DFT results

formula  symmetry  system  functional  result  measured
LaCu$_2$P$_2$  I4/mmm, #139  -  PET-OMat-S (machine-learned potential)  elastic constant C44 30.22 GPa; Poisson's ratio (Hill average) 0.311; longitudinal speed of sound in a polycrystal 4.830 km/s; transverse speed of sound in a polycrystal 2.531 km/s; elastic Debye temperature 327.6 K  -
Cs$_2$OsO$_2$F$_4$  C2/m, #12  -  r2SCAN  volume 18.8 Å³/atom  -
TaMo$_7$  P4/mmm, #123  -  PBEsol  lowest optical phonon at the zone centre (negative if imaginary) 137.4 cm⁻¹  -
Ca$_2$InIO$_6$  R3, #146  -  HSE06  computed band gap 2.83 eV  -
PtPd  Pmmn, #59  -  r2SCAN  volume 15.1 Å³/atom  -
Na$_2$In$_2$SeTe$_3$  C2, #5  -  PBEsol  bulk modulus 20 GPa  -
Sr$_2$CdO$_3$  Immm, #71  -  LDA  energy of formation -2.48 eV/atom  -
fluorite-type SrF$_2$  -  started as fluorite  r2SCAN  lattice constant a 5.791 Å; density 4.297 g/cm³; mean distance to the nearest neighbour 2.507 Å; shortest distance from Sr to another atom 2.507 Å  a = 5.804 Å (cubic, X-ray powder diffraction), density 4.24 g/cm³ (fluorite)